Simulation summary

rVV10 gives monoclinic Si4H8N2S2 (#15) (-3% (100) biaxial strain, out-of-plane dimension fixed) an electron band mass of 1.21 m0.

LDA predicts that trigonal In4Al2NAs5 (#156) (remark: doubtful: it includes the strain energy of another functional's geometry) has an E_form of -0.22 eV per atom.

r²SCAN gives rhombohedral Mo2CoPtAl8 (#146) (-4.5% (10-10) biaxial strain, out-of-plane dimension fixed) an average distance from each atom to its closest neighbor of 2.506 Å, a shortest Al–neighbor distance in the first coordination shell of 2.425 Å and a distance from Al to its farthest first-shell neighbor of 2.914 Å.

r²SCAN+rVV10 predicts that monoclinic Ru2O2BrCl3 (#5) has a mean atomic volume of 18.8 Å^3/atom.

HSE06 gives trigonal CaBi2O6 (#162) a theoretical direct band gap of 2.747 eV.

HSE06 predicts that Li5Ir6Al (Immm) has a mean atomic volume of 12.0 Å^3/atom.

r²SCAN gives Hf2Ag2ZnF14 (C2/m) (at 5 GPa) an electron band mass of 1.71 m0.

In the lab, unstrained Fe3Al (Fm-3m) shows a density of 6.72 g/cm³. PBEsol gives D03 triiron aluminide (+0.75% [110] uniaxial strain) a mass density of 7.098 g/cm3, an average distance from each atom to its closest neighbor of 2.450 Å, a shortest Al–neighbor distance in the first coordination shell of 2.450 Å, a distance from Al to its farthest first-shell neighbor of 2.458 Å and an avg. transverse strain εT of -0.229 %.

PBEsol gives a sheet of VOCl a density of states within about 0.2 eV of the Fermi energy of 0.808 states/eV per atom, a spin polarization near the Fermi level of 99.98 % and a highest spin magnetic moment among all atomic sites of 1.797 μ_B.

HSE06 gives rhombohedral MgAl10O16 (#160) (-1.6% [1-100] uniaxial strain) a lattice constant a of 5.595 Å, a c of 27.18 Å, a mass density of 3.679 g/cm3, an average distance from each atom to its closest neighbor of 1.809 Å, a shortest Al–neighbor distance in the first coordination shell of 1.740 Å and a distance from Al to its farthest first-shell neighbor of 2.018 Å.

r²SCAN predicts that Sr2BaBN3 (P4/mmm) has an E_form of -1.05 eV per atom.

r²SCAN predicts that Pb4Sn3S6Se (Cm) has a theoretical direct band gap of 0.282 eV.